| compound | symmetry | case | functional | four-phonon percentage of the total scattering rate of heat-carrying phonons | percentage of lattice thermal conductivity from wave-like tunnelling |
|---|---|---|---|---|---|
| Na$_3$ScB$_2$O$_6$ | #14 | 300 K | DFT-r2SCAN | 16 | 37 |